Crystal & Functional & r(C···O) of the scissile bond in the transition structure [Å] & Magnitude of the imaginary frequency at the transition state in the rigid-slab approximation [cm^-1] & net adsorbate charge at the transition state from Bader analysis [e] & Zero-point energy contribution to the forward activation barrier [eV] \\
\hline
HCOOH(a) → HCO(a) + OH(a) on the ruthenium (10-15) surface & rev-vdW-DF2 & 1.95 & 254 & -0.64 & -0.07 \\